First-principles data

We ran r²SCAN on HSE06 geometries on the Ge-C pair (Ge(Si)–C(N)) in β-silicon nitride (charge 0, spin 1/2, on the N site with 3 Si at a mean 1.73 Å, about Cs symmetry, nucleus: N with 3 Si at 1.73 Å, 2.88 Å from the atom with the most spin, mean of 2 alike) and found that its e²Qq/h (¹⁴N) is -2.20 MHz and its local spin population from Voronoi analysis is 0.013 electrons.
We ran r²SCAN on HSE06 geometries on the vacancy-O pair (V(Ga)–O(N)) in alpha-gallium nitride (charge 0, spin 1, about Cs symmetry, nucleus: N with 3 Ga at 1.92 to 1.93 Å, with the most spin, mean of 2 alike) (remark: the ground state is unsure) and found that its e²Qq/h (¹⁴N) is 3.64 MHz and its local spin population from Voronoi analysis is 0.778 electrons.
When antisite Al on the N sublattice in wurtzite aluminum nitride (charge -1, spin 1/2, about Cs symmetry, nucleus: N with 4 Al at 1.86 to 1.91 Å, 3.15 Å from the atom with the most spin, mean of 2 alike) is calculated with r²SCAN on HSE06 geometries (remark: the sign means little, as η is near 1), the e²Qq/h (¹⁴N) is 0.42 MHz.
When Al substituting for Si in orthorhombic disilicon dinitride oxide (#36) (charge 0, spin 1/2, about C1 symmetry, nucleus: N with 3 Si at 1.71 to 1.73 Å, 2.77 Å from the atom with the most spin) is calculated with r²SCAN on HSE06 geometries, the e²Qq/h (¹⁴N) is -1.71 MHz and the local spin population from Voronoi analysis is 0.048 electrons.
We ran r²SCAN on HSE06 geometries on the vacancy-N pair (V(O)–N(O)) in beta-gallium oxide (charge 0, spin 1/2, on the O site with 3 Ga at a mean 1.91 Å and the O site with 4 Ga at a mean 2.01 Å, about Cs symmetry, nucleus: N with 4 Ga at 1.91 to 1.98 Å, part of the defect, 4.16 Å from the atom with the most spin) (remark: this charge is never the stable one) and found that its e²Qq/h (¹⁴N) is 1.36 MHz and its local spin population from Voronoi analysis is 0.031 electrons.
We ran r²SCAN on HSE06 geometries on C substituting for B in h-boron nitride (at the measured lattice, charge 0, spin 1/2, about C3v symmetry, nucleus: N with 1 C at 1.41 Å and 2 B at 1.45 Å, 1.41 Å from the atom with the most spin, mean of 3 alike) and found that its e²Qq/h (¹⁴N) is 2.36 MHz and its local spin population from Voronoi analysis is 0.025 electrons.
When the N-N pair (N(O)–N(O)) in c-indium oxide (charge +3, spin 1/2, about C1 symmetry, nucleus: N with 1 N at 1.18 Å and 2 In at 2.40 to 2.45 Å, part of the defect and with the most spin) is calculated with r²SCAN on HSE06 geometries, the e²Qq/h (¹⁴N) is 4.91 MHz and the local spin population from Voronoi analysis is 0.421 electrons.
We ran r²SCAN on HSE06 geometries on the N-N pair (N(O)–N(O)) in monoclinic IGZO (#10) (Ga and Zn ordered in rows, charge +3, spin 1/2, on the O site with 2 Ga and 2 Zn at a mean 1.99 Å and the O site with 1 Ga and 3 In at a mean 2.15 Å, about Cs symmetry, nucleus: N with 1 N at 1.18 Å and 1 In at 2.35 Å, part of the defect and with the most spin) and found that its e²Qq/h (¹⁴N) is 4.77 MHz and its local spin population from Voronoi analysis is 0.489 electrons.